gas-phase dissociative electron attachment e⁻ + CF3COMe → CH3C(O)CF2 + F⁻, parent molecule: 1,1,1-trifluoroacetone by r2SCAN-D4//ωB97X-D3(BJ) (remark: not checked against measurements) → 0 K thermochemical limit for the reaction 1.44 eV
gas-phase dissociative ionization e⁻ + V(OMe)4 → V(OMe)3⁺ + OCH3 + 2 e⁻ by ωB97M-V//ωB97X-D3(BJ) (remark: not checked against measurements) → 0 K thermochemical limit for the reaction 10.10 eV
gas-phase ion-pair formation e⁻ + InMe(OMe) → In(OMe)⁺ + CH3⁻ + e⁻ by ωB97M-V//ωB97X-D3(BJ) (remark: not checked against measurements) → 0 K thermochemical limit for the reaction 8.86 eV
reaction WSCl(g) + e⁻ → WS⁻(g) + Cl(g) by ωB97M-V//ωB97X-D3(BJ) (remark: not checked against measurements; includes a large, rough spin-orbit shift; a ground state's spin is unsure) → 0 K thermochemical limit for the reaction 3.05 eV
gas-phase dissociative electron attachment e⁻ + MoCl2(NCMe)2 → MoCl(NCMe)2 + Cl⁻, NCMe: acetonitrile by r2SCAN-D4//ωB97X-D3(BJ) (remark: not checked against measurements) → 0 K thermochemical limit for the reaction 0.98 eV
the gas-phase dissociative electron attachment e⁻ + WSCl2 → WSCl⁻ + Cl by r2SCAN-D4//ωB97X-D3(BJ) (remark: not checked against measurements; a ground state's spin is unsure) → 0 K thermochemical limit for the reaction 2.95 eV
gas-phase dissociative ionization e⁻ + Si(vinyl)F3 → Si(vinyl)F2⁺ + F + 2 e⁻ by PBE0-D3(BJ)//ωB97X-D3(BJ) (remark: not checked against measurements) → 0 K thermochemical limit for the reaction 14.26 eV
fragmentation of gaseous InCl2(NSi2H6) into InCl2 and NSi2H6⁻ upon electron capture by ωB97M-V//ωB97X-D3(BJ) (remark: not checked against measurements) → 0 K thermochemical limit for the reaction 0.25 eV